Calculated properties

crystal & case & method & remark & ⁷¹Ga NMR quadrupolar coupling parameter C_Q [MHz] \\
\hline
gallium zinc oxide (amorphous, 5 Ga per 1 Zn) & Ga atom (bonded to 4 O at 1.80 to 1.89 Å) (the higher in coupling of 2 such), defect-free, quenched sample 4 & HSE06 on r2SCAN geometries & such values missed their lab check; a learned potential made the glass & 17.6 \\